Computed values

r2SCAN on HSE06 geometries predicts that a defect pair of a carbon-on-oxygen substitution and a sulfur-on-oxygen substitution in monoclinic hafnia (charge -1, spin 1/2, on the O site with 4 Hf at a mean 2.20 Å and the O site with 3 Hf at a mean 2.08 Å, about C1 symmetry, nucleus: O with 3 Hf at 2.02 to 2.18 Å, 4.25 Å from the atom with the most spin) (remark: this charge is never the stable one; in a test radical the isotropic part was over 25% off the all-electron value) has an isotropic ¹⁷O hyperfine coupling a of -6.23 MHz and an axial ¹⁷O hyperfine coupling b (A∥ = a + 2b) of -2.14 MHz. RPBE on rescaled r2SCAN geometries predicts that interstitial N in TiC in Fm-3m (most stable site, N taken from N2 gas) (remark: not checked against measurements; the lowest interstitial has a host atom off its site, which may take a high barrier to reach; in the undisturbed crystal it would dissolve less, bind to vacancies much more strongly and perhaps move faster) has a solution energy (without zero-point energy) of 1.41 eV and a solution energy (with zero-point energy from r2SCAN) of 1.44 eV. RPBE//rev-vdW-DF2 gives the reaction CH2CHCHCH2* → CH2CHCHCH* + H* on Ir(100) an activation barrier from the adsorbed reactant of 0.49 eV and an energy of the transition state relative to the gas-phase reactant of -1.24 eV. B3LYP-D4/C-PCM gives the first transition state in the aqueous oxidation of the Si-H bond of SiF3-H by H2SO5 (3 further explicit waters, etchant at 1 mol/L, its parts already together, multistep oxidation; at this point: Si-O forms and H transfer) a Si-H distance (bond to the leaving group) of 1.460 Å, a magnitude of the imaginary frequency of 322 cm-1, a Si-O distance (forming bond) of 1.966 Å and an angle between the forming bond and the bond to the leaving group of 86 degrees. hybrid DFT (HSE06) gives a Si vacancy near the interface of pseudomorphic Si0.5Ge0.5 on Si(001) (4.8 Å into the Si from interface 1, at a site bonded to 4 Si) (remark: one site in one model; this method missed its lab check) a vertical level above valence band of Si0.5Ge0.5 (charge -1 to -2) of 0.66 eV, a relaxation energy after the vertical transition (charge -1 to -2) of 0.33 eV, a vertical level above valence band of Si0.5Ge0.5 (charge -2 to -1) of 0.18 eV, a relaxation energy after the vertical transition (charge -2 to -1) of 0.14 eV and a mass-weighted displacement ΔQ between the charge states (-1/-2) of 3.5 amu^½ Å. r2SCAN+rVV10//rev-vdW-DF2 gives the reaction Rh(EtCp)(chd)* → Rh(EtCp)* + chd* on Rh(111) precovered with 7.6 O per nm² (1.57 nm² cell, chd: 1,3-cyclohexadiene) (remark: the same calculation in rev-vdW-DF2 missed its lab check on clean surfaces' barriers; the energy of spin polarization is rev-vdW-DF2's; the layer rearranges into a lower form than its reference; includes a transfer of charge that depends on the cell, and is probably overstated; the layer has a lower arrangement that the search missed; counts from the reactant's rearranged layer; the top may be too high, as its layer is in a higher form than the reactant's; the search may have missed a lower arrangement of the layer; DFT didn't follow the whole path; the slab's lower magnetic state isn't used) an activation barrier from the adsorbed reactant of 0.74 eV. DFT (r2SCAN) predicts that a defect pair of germanium on a lattice site and interstitial fluorine in Si (silicon) (M_tot = 1 μ_B at q = 0, M_tot = 0 μ_B at q = -1, metastable state at q = -1) (remark: one charge is never the lowest (negative U); it has rearranged away from the named sites; the pair isn't bound at some charges; one charge would lose its carrier to a band; this method missed its lab check) has a transition level above valence band (0/-1) of 0.90 eV and a transition level below conduction band (0/-1) of -0.12 eV. hybrid DFT (HSE06) gives a scandium-on-niobium substitution in trigonal LN (remark: less sure for a partly filled d or f shell; the host's gap is unsure) a transition level above valence band (+2/+1) of 1.15 eV and a transition level below conduction band (+2/+1) of 3.98 eV. HSE06 ΔSCF on r2SCAN+rVV10 geometries gives a C atom (bonded to H, O and 2 C) of intact adsorbed AlMe2(OiPr) on (-111)-oriented monoclinic ZrO2 after surface hydroxylation (4.5 × 10¹⁴ OH/cm² in bridging sites) (at a coverage of 0.75/nm²) (remark: not checked against measurements; a bond of the surface opens) a core-level C 1s binding-energy shift (relative to C bonded to H, O and 2 C in gaseous AlMe2(OiPr)) of -0.90 eV. DFT (r2SCAN) predicts that a defect pair of a germanium-on-gallium substitution and a nitrogen-on-oxygen substitution in β-gallium(III) oxide in No. 12 (charge 0, at a 4-fold site of Ga and a 4-fold site of O, Cs symmetry, atom: the defect's N, with 1 Ge and 3 Ga as neighbours) has an on-site force constant (stiffest axis, with all other atoms held) of 34.4 eV/Å², an on-site force constant (middle axis, with all other atoms held) of 17.3 eV/Å² and an on-site force constant (softest axis, with all other atoms held) of 14.6 eV/Å². DFT (r2SCAN) predicts that nickel diffusing interstitially in bixbyite indium(III) oxide (path: the lowest for long-range travel, charge +2) (remark: the supercell may bias an open shell's anisotropy; not checked against measurements) has a slope of the migration barrier with tensile biaxial strain in the (001) plane (minimum over orientations) of -116 meV/%, a slope of the migration barrier with tensile biaxial strain in the (001) plane (maximum over orientations) of -27 meV/%, a slope of the migration barrier with tensile strain under uniaxial stress along [110] (minimum over orientations) of -69 meV/% and a slope of the migration barrier with tensile strain under uniaxial stress along [110] (maximum over orientations) of 35 meV/%. transition-state theory with Eckart tunneling on PW6B95-D3(BJ)//ωB97X-D3(BJ) predicts that gas-phase ligand exchange between SnH2(CH3)2 and BH3 to form SnH3(CH3) and BH2CH3 (remark: not checked against measurements) has a log10 of the rate constant in cm³ molecule⁻¹ s⁻¹ (100 °C, high-pressure limit) of -16.8, a log10 of the rate constant in cm³ molecule⁻¹ s⁻¹ (200 °C, high-pressure limit) of -16.1, a log10 of the rate constant in cm³ molecule⁻¹ s⁻¹ (300 °C, high-pressure limit) of -15.5 and a log10 of the rate constant in cm³ molecule⁻¹ s⁻¹ (400 °C, high-pressure limit) of -15.1. LAK on r2SCAN geometries predicts that an In atom (with a share of the trapped electrons; neighbours O at 2.07, 2.08 and 2.32 Å; nearest metal In at 2.79 Å; 3.04 Å from the defect) at interstitial H (charge -1; as a hydroxyl; nearest metals Zn at 2.3 Å, Zn at 2.4 Å, In at 2.8 Å, Zn at 3.0 Å and In at 3.0 Å) in a-In-Zn-O (cation ratio In:Zn = 1:2) (remark: such values missed their lab check, which had only other elements; a learned potential made the glass; it may ionize in a larger cell; metals trap two of the electrons, and in HSE06 such forms are almost never as stable as charge +1) has a quadrupole coupling C_Q of ¹¹⁵In of 371 MHz and a field-gradient asymmetry η of 0.33. r2SCAN on HSE06 geometries gives a defect pair of a silicon-on-aluminum substitution and a titanium-on-aluminum substitution in AlN (aluminum nitride) (charge +1, spin 1/2, about C1 symmetry, nucleus: Al with 4 N at 1.88 to 1.89 Å, 3.13 Å from the atom with the most spin) (remark: the isotropic part lacks core polarization) an isotropic ²⁷Al hyperfine coupling a of 11.5 MHz and an axial ²⁷Al hyperfine coupling b (A∥ = a + 2b) of 1.19 MHz. optB88-vdW//rev-vdW-DF2 gives the surface reaction CH3NH_ads → CH3_ads + NH_ads on NiAl(100), Al termination (remark: not checked against measurements) a reaction energy (each species adsorbed separately) of -0.52 eV. LAK on r2SCAN geometries predicts that an O atom (bonded to 4 Zn; 3.48 Å from the defect) at an O vacancy (charge +2; the missing O was bonded to 1 Ga and 3 Zn; nearest metals Ga at 2.1 Å, Zn at 2.3 Å, Zn at 2.4 Å, Zn at 2.5 Å and Zn at 3.2 Å) in a-Ga-Zn-O (cation ratio Ga:Zn = 1:2) (remark: such values missed their lab check; a learned potential made the glass) has a quadrupole coupling C_Q of ¹⁷O of 3.92 MHz. HSE06 ΔSCF on r2SCAN+rVV10 geometries gives a C atom (in a molecule with no bond to the surface; bonded to 2 H and 2 C; one of 2 alike) of intact adsorbed BuNH2 on amorphous SiO2 with 4.1 OH per nm² (coverage 0.69 per nm²) (remark: not checked against measurements; one small patch, and a learned potential made the glass; the surface is metastable, as it has a lower form) a core-level C 1s binding-energy shift (relative to C bonded to 2 H and 2 C in gaseous BuNH2, a mean over 2 such atoms) of -0.62 eV. HSE06 on r2SCAN geometries predicts that a Zn atom (bonded to 5 O; 3.78 Å from the defect) at an O vacancy holding two H (charge +2; as one H on metal and a hydroxyl; the missing O was bonded to 2 Ga and 1 Zn; nearest metals Ga at 1.8 Å, Zn at 2.2 Å, Ga at 2.9 Å, Zn at 3.1 Å and Ga at 3.2 Å) in a-Ga-Zn-O (cation ratio Ga:Zn = 1:1) (remark: such values missed their lab check; a learned potential made the glass) has a quadrupole coupling C_Q of ⁶⁷Zn of 18.8 MHz. DFT (r2SCAN) predicts that an O atom (bonded to 3 In and 1 Zn; 3.71 Å from the defect) at interstitial H (charge -1; as a hydroxyl; nearest metals Zn at 2.4 Å, In at 2.4 Å, Zn at 2.4 Å, In at 2.5 Å and Zn at 2.9 Å) in amorphous In-Ga-Zn-O (In:Ga:Zn = 5:1:6) (remark: such values missed their lab check; a learned potential made the glass; the structure isn't a minimum in HSE06; it may ionize in a larger cell; metals trap two of the electrons, and in HSE06 such forms are almost never as stable as charge +1; the sign means little, as η is near 1) has a quadrupole coupling C_Q of ¹⁷O of 2.04 MHz and a field-gradient asymmetry η of 0.98. HISS gives interstitial O in amorphous In-Ga-Zn oxide (In:Ga:Zn = 3:1:2) (at a site where it rests at charge 0 as a peroxide ion, with O bonded to Zn at 1.99 Å, In at 2.29 Å, In at 2.36 Å, and O bonded to In at 2.15 Å, In at 2.48 Å, Fermi level at the conduction band minimum, against ½O2) (remark: a learned potential made the glass; not checked against measurements, and a related check on crystals missed; a single hole may be bound too weakly; one site in one model) a formation energy (charge -1) of 0.20 eV. PBEsol on r2SCAN geometries gives K impurity in NbAl3 (niobium trialuminide) in No. 139 (element-rich limits at μ_i = μ_i(pure element) or where a vacancy formation energy reaches zero, other compounds neglected) (remark: the same calculation in r2SCAN missed its lab check; this route is in doubt) an equilibrium activation energy of diffusion by Al vacancies, from its most stable site (Nb-rich) of 3.26 eV and an equilibrium activation energy of diffusion by Al vacancies, from its most stable site (Al-rich) of 5.55 eV. HSE06 on r2SCAN+rVV10 geometries gives halite-structured Al0.75Sc0.25N with a cation-site Hf occupancy of 4.17% and an anion-site C occupancy of 4.17% (zero pressure, one Al34Sc12Hf2C2N46 SQS) (remark: the same calculation in r2SCAN+rVV10 missed its lab check) an energy relative to the wurtzite phase of 160.9 meV per formula unit. RPBE-D3//r2SCAN+rVV10 gives CF2 on the fluorinated MgO(111) surface (bridging F, 13.1 per nm²) (non-dissociative adsorption, θ = 1.09 nm⁻²) (remark: not checked against measurements) an adsorption energy (negative if bound) of -0.12 eV. RPBE//rev-vdW-DF2 predicts that the reaction HCOOH* → HCOO* + H* on Ru(0001) precovered with 4.9 C2H5 per nm² (1.02 nm² cell) (remark: the layer has a lower arrangement that the search missed; the search may have missed a lower arrangement of the layer; the reactant is unbound in this method, so this means little) has an activation barrier from the adsorbed reactant of 0.52 eV. DFT (r2SCAN) gives an O dangling bond (backed by one Si) near the interface of SiO2 on the polar faces of 4H-SiC (3.3 Å into the amorphous SiO2 from interface 1, the Si face, (0001), of 4H-SiC against SiO2, total charge +1, reaction: among the atoms of O-H + H on an anion, a step that breaks Si-C, O-H and O-H and forms C-H and O-H) (remark: one path at one site in one model; an end point may not be fully relaxed; the path dips below its end; the same calculation in HSE06 missed its lab check) a reaction energy (final less initial state) of -1.07 eV. HSE06 on r2SCAN geometries predicts that diamond (Fd-3m) with As_C defects at a concentration of 5.5×10²¹ cm⁻³ (site fraction 3.12%) (neutral dopants arranged periodically, fixed undoped r2SCAN cell, without spin-orbit interaction) (remark: this method missed its lab check) has an optical effective mass of the electrons of 0.481 m_e and a unscreened plasma energy of 3.99 eV. DFT (r2SCAN) predicts that an O atom (bonded to 1 In, 1 Ga and 1 Zn; 3.31 Å from the defect) at an O vacancy (charge 0; the missing O was bonded to 1 Ga and 2 Zn; nearest metals Ga at 1.4 Å, Zn at 1.5 Å, Zn at 2.1 Å, Zn at 3.1 Å and In at 3.5 Å) in amorphous In-Ga-Zn-O (In:Ga:Zn = 2:1:3) (remark: not checked against measurements; a learned potential made the glass; with the core hole its sign may differ) has an initial-state O 1s binding-energy shift (relative to its element's mean in the defect-free film) of -0.20 eV and an initial-state O 1s binding-energy shift (relative to the same atom without the defect) of 0.02 eV. r2SCAN+rVV10 predicts that CH4 adsorbed on bare tetragonal W2N(001), of the β-Mo2N type (coverage 0.68 per nm², intact) (remark: this method missed its lab check; the surface is metastable, as it has a lower form) has an adsorption energy (negative if bound) of -0.28 eV. r2SCAN on r2SCAN+rVV10 geometries gives a surface O atom (bonded to 2 La, and to Hf of the adsorbate; 0.2 Å below the adsorbate-free surface's top heavy atom) beside the adsorbed product of the step O-H* + Hf(NEtMe)4 → O-Hf(NEtMe)3* + HNEtMe on hydroxylated (0001) slab of hexagonal La2O3 (OH coverage: 10.0 nm⁻²) (at a coverage of 0.83/nm²) (remark: one of several forms of this termination; the surface is metastable, as it has a lower form; the product may have lower forms) a Bader charge of O (ground state) of -1.30 e. RPBE ΔSCF on r2SCAN+rVV10 geometries gives a surface Co atom (bonded to 9 Co, and to In of the adsorbate; level with the adsorbate-free surface's top heavy atom; one of 2 alike) beside reacted InCl3 (split into In (on Co) and 3 × Cl (on Co)) on bare Co(0001) slab (at a coverage of 1.19/nm²) (remark: its lab check passed, but had no case like this; its calibration, in a metal, may not carry over; other products may be lower; about the mean of a spin-split line) a core-level Co 2p3/2 binding energy (from the Fermi level, calibrated to one measured line) of 778.18 eV. r2SCAN on r2SCAN+rVV10 geometries gives a free-standing (001) slab of monoclinic (P21/c) ZrO2 with 6 cation layers ((2×1) surface supercell, unpassivated, 2 Dy_Zr + 1 V_O per 54 Å², dopants in the central layers) (remark: not checked against measurements; includes the doped film's leaving its phase) a solution energy (taking up bixbyite Dy2O3 and giving off monoclinic ZrO2) of 0.198 eV per Dy and a magnitude of the change on doping in the vacuum-level step of 0.04 eV. hybrid DFT (HSE06) gives an osmium-on-silicon substitution in 4H-silicon carbide (4H polytype, charge -1, spin 1/2, on the hexagonal site of Si, about Cs symmetry, nucleus: C with 4 Si at 1.88 to 1.90 Å, 4.77 Å from the atom with the most spin, mean of 2 alike) an isotropic ¹³C hyperfine coupling a of 26.0 MHz, an axial ¹³C hyperfine coupling b (A∥ = a + 2b) of 1.31 MHz, a net spin on the atom (in its Voronoi cell) of 0.017 electrons, a net s spin on the atom (in its PAW sphere) of 0.004 electrons and a net p spin on the atom (in its PAW sphere) of 0.007 electrons.